Calculated properties

formula  space group  system  theory  remark  result
NaTi2Cl6  P-31m  neutral Na-on-Ti antisite, 27-atom cell  r2SCAN  -  net spin moment of the cell 6 μB; largest spin moment on one atom 1.108 μB
stannite Cu2HgSnSe4  I-42m  Mn substituting for Cu, 1 in 8  r2SCAN  doubtful: the moment doesn't fit the electron count, so bands are partly filled on this k-mesh  net spin moment of the cell 4.49 μB; largest spin moment on one atom 4.374 μB
ordered WSe0.5Te1.5  P-3m1  As-for-Se substitution (As_Se), 1/8 substitution  r2SCAN+rVV10  doubtful: the moment doesn't fit the electron count, so bands are partly filled on this k-mesh  net spin moment of the cell 0.778 μB; largest spin moment on one atom 0.118 μB
hcp cobalt metal  P6_3/mmc  substitutional Zr (Zr_Co), 1/36 substitution  PBEsol  doubtful  net spin moment of the cell 53.3 μB
monoclinic barium iridium trioxide  C2/m  Sn-for-Ir substitution (Sn_Ir) (site 2 of 4), 1/6 substitution  HSEsol  -  net spin moment of the cell 3 μB; largest spin moment on one atom 0.521 μB
At1 Ba2 F1 O1  C2/m  K-for-Ba substitution (K_Ba) (5-fold site), 1/12 substitution  r2SCAN+rVV10  -  net spin moment of the cell 1 μB; largest spin moment on one atom 0.492 μB
6H-carborundum  P6_3mc  Cd-for-Si substitution (Cd_Si) (site 3 of 3), 1/24 substitution  r2SCAN  doubtful: the moment doesn't fit the electron count, so bands are partly filled on this k-mesh  net spin moment of the cell 0.875 μB; largest spin moment on one atom 0.161 μB
ordered Mg0.5Zn0.5S  P-4m2  Sb-for-Zn substitution (Sb_Zn), 1/8 substitution  PBEsol+SOC  -  net spin moment of the cell 0.944 μB; largest spin moment on one atom 0.211 μB; largest orbital moment on one atom, in size 0.005 μB
Na2PbMnCl6  R3  S substituting for Cl (site 1 of 2), 1 in 24  LDA  -  net spin moment of the cell 19 μB; largest spin moment on one atom 4.758 μB
Bi2 Cs1 Cu1 S4  Cmcm  Cl-for-S substitution (Cl_S) (next to 2 Cu), dopant: Cl, 12.5%  PBEsol  doubtful  net spin moment of the cell 0.062 μB; largest spin moment on one atom 0.012 μB
Cr1 Rh3  Pm-3m  Ga-for-Rh substitution (Ga_Rh), 1/24 substitution  r2SCAN  doubtful: a reported test of magnetic order or of stability may not show what is said of it  net spin moment of the cell 13.93 μB
Cd5 Hg1 S6  P2  Bi-for-S substitution (Bi_S) (next to 4 Cd), 1/12 substitution  LDA  doubtful  net spin moment of the cell 0.009 μB; largest spin moment on one atom 0.002 μB
magnesium monoxide  -  As-for-Mg substitution (As_Mg), 1/27 substitution  GAM  -  net spin moment of the cell 0.984 μB; largest spin moment on one atom 0.312 μB
rhombohedral double perovskite Ba2BiTaO6  -  W-for-Ba substitution (W_Ba), 1/6 substitution  r2SCAN+D3(BJ)  -  net spin moment of the cell 2 μB; largest spin moment on one atom 1.110 μB
Ag1 Cl6 Cs2 Lu1  Fm-3m  neutral Lu-site vacancy (V_Lu), 40 atoms per supercell  PBEsol+D3  doubtful: the moment doesn't fit the electron count, so bands are partly filled on this k-mesh  net spin moment of the cell 0.738 μB; largest spin moment on one atom 0.085 μB
Cd1 F6 Ni1 Rb2  Fm-3m  neutral antisite Cd on the Ni sublattice (Cd_Ni), 40 atoms per supercell  PBEsol  not the ground state  net spin moment of the cell 6 μB; largest spin moment on one atom 1.660 μB
Br6 Ca1 Pb2  -  Te-for-Br substitution (Te_Br) (next to 3 Pb) in a sheet, 1/18 substitution  rev-vdW-DF2  -  net spin moment of the cell 1 μB; largest spin moment on one atom 0.340 μB
Y2MnSe4  Fd-3m  neutral Se interstitial, 28-atom cell  r2SCAN-L  -  net spin moment of the cell 20 μB; largest spin moment on one atom 4.394 μB
Ba3 O9 Sr1 Ta2  P-3m1  Ge-for-Ta substitution (Ge_Ta), 1/4 substitution  TASK  -  net spin moment of the cell 1.013 μB; largest spin moment on one atom 0.242 μB
ordered Fe2Ga0.5Al2.5  P4/mmm  In-for-Ga substitution (In_Ga), 1/4 substitution  GAM  doubtful  net spin moment of the cell 25.1 μB
ordered Sc0.125In0.75Ga0.125N  Pm  neutral interstitial N (N_i), 32 atoms per supercell  r2SCAN  -  net spin moment of the cell 1 μB; largest spin moment on one atom 0.312 μB
Gd1 Ni1 P1  P6_3/mmc  Sb-for-P substitution (Sb_P), 1/12 substitution  HSE06  -  net spin moment of the cell 86.83 μB; largest spin moment on one atom 7.159 μB
ordered GaP0.25As0.25Sb0.5  Amm2  neutral interstitial P (P_i), 32 atoms per supercell  PBEsol  doubtful: the moment doesn't fit the electron count, so bands are partly filled on this k-mesh  net spin moment of the cell 0.770 μB; largest spin moment on one atom 0.140 μB
Ag1 Al1 Cr4 S8  F-43m  neutral interstitial Ag (Ag_i), 28 atoms per supercell  PBEsol+SOC  not the ground state; doubtful: the moment doesn't fit the electron count, so bands are partly filled on this k-mesh  net spin moment of the cell 24.43 μB; largest spin moment on one atom 3.002 μB; largest orbital moment on one atom, in size 0.023 μB